Computed values

compound & space group & functional & formation energy per atom [eV/atom] & measured \\
\hline
tetragonal BaAu$_{2}$O$_{2}$ & I4$_{1}$/amd & DFT (r2SCAN) & -1.27 & - \\
orthorhombic ZrCl$_{3}$ & Cmcm & r2SCAN+rVV10 & -2.07 & ZrCl3 (phase not stated): formation enthalpy = -171 kcal/mol (298 K) \\